First-principles data

rearranged form of bare monoclinic ZrO2(001), after adsorbing 8.4 HF per nm², removal of one surface atom as ZrF4(g), 1.07 nm² cell | HSE06//r2SCAN+rVV10 (remark: not checked against measurements; a rebuilt layer, which a real surface needn't reach; an upper bound) | removal energy (at the easiest site found, with any ligands taken from the surface) 3.01 eV
deposition of NiSi₂(s) from Ni(CH₂CHCH₂)₂(g) and 4 SiH₂I₂(g), releasing 2 SiI₄(g), 2 CH₃CHCH₂(g) and 3 H₂(g) | RPBE//rev-vdW-DF2 (remark: this method missed its lab check, putting depositions too far uphill) | electronic reaction energy -2.38 eV | reaction free energy with each gas at 1 bar (200 °C) -3.16 eV | reaction free energy with each gas at 1 bar (300 °C) -3.33 eV | reaction free energy with each gas at 1 bar (400 °C) -3.51 eV
rearranged form of amorphous Si3N4 with NH2 and NH, one impact of a neutral 5 eV O atom, incident along the normal, on a line that passes 1.12 Å from N 4.2 Å below the top and 0.41 Å from Si 5.2 Å below the top, slab at 0 K, depths below the host's highest atom, negative above it | r2SCAN molecular dynamics (remark: one trajectory, not a mean; a learned potential made the glass) | depth of the projectile (at 1.2 fs) -0.89 Å | depth of the projectile (at 9.2 fs) -0.26 Å | depth of the projectile (at 17.2 fs) 0.37 Å | depth of the projectile (at 25.2 fs) 1.00 Å | depth of the projectile (at 33.1 fs) 1.63 Å | depth of the projectile (at 41 fs) 2.26 Å
GaSb [F-43m], recoiling Sb atom, bonded to 4 Ga, 144-atom cell at 0 K, kicked along [-0.2 -1 -0.57], 29° from pointing at a bonded neighbour, on a line that passes 1.3 Å from the Ga atom 2.3 Å ahead, one trajectory after a recoil of 14.3 eV | r2SCAN molecular dynamics | potential energy over the perfect crystal's (at 7.58 fs) 0.67 eV | potential energy over the perfect crystal's (at 10 fs) 1.20 eV | potential energy over the perfect crystal's (at 15.01 fs) 2.69 eV | potential energy over the perfect crystal's (at 23.38 fs) 4.94 eV | potential energy over the perfect crystal's (at 33.57 fs) 4.59 eV | potential energy over the perfect crystal's (at 52.34 fs) 5.27 eV
barium titanate [P4mm, tetragonal], tetragonal perovskite structure, in tension along [111], other stresses relaxed | RPBE (remark: in r2SCAN the structure is unstable, or nearly so, even before it's strained; the structure may change to another form before the highest stress) | true tensile stress (at 12.5% tensile strain) 6.05 GPa | true tensile stress (at 15% tensile strain) 5.87 GPa
w-aluminum nitride, Ir_{Al}, charge -1, 3 unpaired electrons, no free-carrier scattering, averaged over directions | HSE06 (partly with r2SCAN force constants) + T-matrix and Boltzmann transport (remark: the same calculation in r2SCAN missed its lab check on dopants that give free carriers; the defect's scattering is probably a little low; leaves out scattering by the defect's spin or reorientation) | threshold defect concentration (lowering the lattice thermal conductivity at 300 K by 10%) 1.9e+18 cm⁻³ | threshold defect concentration (lowering the lattice thermal conductivity at 300 K by 50%) 4.3e+19 cm⁻³
single aluminum vacancy near the interface of fully strained Al₀.₂₅Ga₀.₇₅N on (0001)-oriented GaN, 3.5 Å into the Al0.25Ga0.75N from interface 2, the N face, (000-1), of GaN against Al0.25Ga0.75N, at a site bonded to 4 N | r²SCAN (remark: one site in one model; one charge is only metastable; a broken-symmetry spin state; the same calculation in HSE06 missed its lab check) | transition level above valence band of GaN (+1/0) -0.01 eV
fluorinated MgO(111), with 13.1 F per nm², reaction MgCl* + F* → Mg vacancy + MgFCl(g) at a top Mg atom (originally bonded to 3 O and 3 F), 1.22 nm² cell | rev-vdW-DF2//r2SCAN+rVV10 (remark: not checked against measurements) | desorption energy of the etch product 5.40 eV
Si DB (back bonds: 2 Ge, 1 O) near the HfO₂/SiO₂/Si₀.₇₅Ge₀.₂₅(001) interface (Si₀.₇₅Ge₀.₂₅ pseudomorphic to Si), 0.4 Å into the Si0.75Ge0.25 from interface 4, the lower (001) face of Si0.75Ge0.25 against SiO2, total charge 0, reaction: Si• + H2 → Si-H + H | HSE06 (remark: one path at one site in one model; this method missed its lab check) | reaction energy from separated reactants to separated products 0.89 eV
4H-silicon carbide, Si_{C}–Va_{C} pair, on the hexagonal site of C and the quasi-cubic site of C, net spin 1 μB at charge +1 and 0 μB at charge 0, in a metastable form at charge +1 | r²SCAN (remark: such values missed their lab check) | relaxation energy (charge +1, from the geometry of charge 0) 0.50 eV | Huang Rhys factor (charge +1, from the geometry of charge 0) 13 | effective phonon energy (charge +1, along the +1/0 configuration coordinate) 34 meV | relaxation energy (charge 0, from the geometry of charge +1) 0.53 eV | Huang Rhys factor (charge 0, from the geometry of charge +1) 13 | effective phonon energy (charge 0, along the +1/0 configuration coordinate) 37 meV
bare Ir(111) substrate, ordered monolayer of the phosphonic acid C6H2F5O3P (R-PO(OH)2 → RPO3H* + ½ H2, R = pentafluorophenyl), 3.14 molecules per nm², 2 per cell | rev-vdW-DF2 (remark: not checked against measurements) | work function of the uncoated surface 5.78 eV
amorphous In-Ga oxide (In:Ga = 1:2), O atom (bonded to 1 In and 2 Ga; 3.18 Å from the defect) at an O vacancy holding one H (charge +1; as H on metal; the missing O was bonded to 2 In and 1 Ga; nearest metals Ga at 1.9 Å, In at 2.7 Å, Ga at 3.0 Å, Ga at 3.2 Å and In at 3.2 Å) | r²SCAN (remark: not checked against measurements; a learned potential made the glass; without the cell's charged background, about 0.2 eV higher per unit of positive charge; with the core hole its sign may differ) | initial-state O 1s binding-energy shift (relative to its element's mean in the defect-free film) 0.39 eV | initial-state O 1s binding-energy shift (relative to the same atom without the defect) -0.18 eV